{"compound": "Ru(0001) (A3)/Ir(111) (A1) heterojunction", "system": "the lowest in energy of 3 small samples, listed from the bottom up, strained by up to 0.3%, close-packed rows parallel, with about 25% of the atoms exchanged at random between the two interfacial planes", "method": "DFT (r2SCAN)", "remark": "the mixing is imposed, and needn't be stable", "shortest Ru–Ir distance across the interface between the lower Ru and upper Ir slabs [angstrom]": 2.64}